PBEsol+D3(BJ) gives C8H12 (C2/c, monoclinic) (at 2 GPa) (remark: doubtful) a mean electron effective mass of 1.31 electron masses.